DFT results

We ran r2SCAN + harmonic transition-state theory on rescaled RPBE geometries and vibrations on migration of the phosphorus interstitial in Ni (space group Fm-3m) (ferromagnetic, 1 bar P2, assuming a dilute solution and no compound formation) (remark: not checked against measurements; this functional tends to overestimate metals' moments) and found that its log10 P (permeability in atoms/m/s, T = 100 °C) is -8.5, its log10 P (permeability in atoms/m/s, T = 400 °C) is 3.5 and its log10 P (permeability in atoms/m/s, T = 800 °C) is 9.1.
When an O atom (bonded to 4 Al at 1.75 to 2.23 Å; 2.5 Å from the defect's centre; 3.3 Å into the amorphous Al2O3 from the interface) at interstitial O (charge -2; 1.8 Å into the amorphous Al2O3 from the interface) in a stack of amorphous InGaZnO4 with an amorphous Al2O3 overlayer is calculated with HSE06 ΔSCF (remark: atoms' shifts narrowly missed their lab check; one small model of the interface; includes a wider rearrangement of the stack; atoms move off their sites), the defect-induced shift in the O 1s binding energy of the same atom is -0.39 eV.
When the etch step ClF3(g) → ClF2 (on a further N) + F (on the site's own Si), with none of the surface's bonds parted (the first reaction of ClF3 near the Si-N back bond of (*N)SiF3; once the site has reacted with 2 HF) on amorphous Si3N4 surface with 4.3 F/nm² and 4.3 NH/nm² (initial Si coordination: F at 1.57, F at 1.58, F at 1.58, N at 1.67 Å, lateral cell area 1.16 nm²) is calculated with r2SCAN+rVV10 (remark: one patch of a glass that a learned potential made; one site of one small amorphous model; the surface is metastable, as it has a lower form; so low a frequency is only rough), the lower bound on the imaginary frequency of the transition state is 112 cm⁻¹.
We ran DFT-PBEsol on diffusion of the interstitial N along the Σ5 (310)[001] symmetric tilt grain boundary in θ-CuAl2 (remark: not checked against measurements) and found that its energy change on moving the defect from bulk CuAl2 to the boundary (negative if energetically favourable) is -0.15 eV.
When a sulfur dopant on an oxygen site (S_O) in ordered Hf0.5Zr0.5O2 (space group Pc) (at an O site coordinated by 2 Hf and 2 Zr (mean distance 2.19 Å), magnetic moment 1 μB in charge state +5 and 0 μB in charge state +4, metastable configuration in charge state +4) is calculated with HISS (remark: it has rearranged away from the named sites; one charge is never the lowest (negative U); an unsure charge correction; one vibration describes it poorly; a lower structure may be missing; the host also self-traps holes; such barriers missed their lab check, and real ones can be far lower), the classical hole-capture energy barrier from the crossing of the configuration-coordinate curves, initial charge +4 is 0.02 eV and the ΔEb for h⁺ capture (Marcus), initial charge state +4 is 0.05 eV.
When C on O's site with added H near the interface of amorphous SiO2 on amorphous InGaZnO4 (1.7 Å into the amorphous InGaZnO4 from interface 1) is calculated with TASK (remark: one site in one model; a metastable level in HSE06; the passivant doesn't stay bonded at the defect; includes a wider rearrangement of the stack; an unsure charge correction; the same calculation in HSE06 missed its lab check), the +4/+3 CTL referenced to the VBM of amorphous InGaZnO4 is 0.93 eV.
When the reaction O-Y(C5H5)2* + H2O → O-Y(C5H5)(OH)* + CpH (co-reactant's ligand exchange; following O-H* + YCp3 → O-Y(C5H5)2* + CpH; the grafted Y is bonded to one O and one OH of the surface) on hydroxylated bixbyite Y2O3(111), with 3.1 bridging OH per nm² (1.94 nm² cell) is calculated with transition-state theory on RPBE//r2SCAN+rVV10 (remark: r2SCAN+rVV10 missed its lab check on barriers; the barrier may be largely the molecule's release from another site), the log10 of the rate constant in s⁻¹ from the adsorbed state at 400 °C is 7.4.
When a C atom (bonded to 3 H and C) of intact adsorbed EtCOOH on Co(0001) (clean surface) (at a coverage of 1.19/nm²) is calculated with PBEsol ΔSCF on r2SCAN+rVV10 geometries (remark: not checked against measurements; the hole is probably overscreened in this small cell), the C 1s CLS (reference: C bonded to 3 H and C in gas-phase C2H5CO2H, work function φ of the adsorbate-free surface added) is -0.59 eV.